Computed values

Cd3Be2Te5 (space group Imm2) was studied in PBEsol+D3(BJ), where its calculated smallest valence-to-conduction band gap at the same k-point equals 1.228 eV. GaNiMn2N (space group No. 123) was studied in GGA-PBEsol (remark: without LO-TO splitting), where its highest optical phonon frequency at Γ equals 673 cm^-1.